When Sc2AlSi2 (space group No. 71) is calculated with PBEsol, the lowest optical-branch frequency at the BZ center (negative for an imaginary mode) is 157.3 cm^-1.
We ran HSE06 on ordered CdS0.5Se0.25Te0.25 (space group No. 121) and found that its computed band gap Eg is 1.6 eV.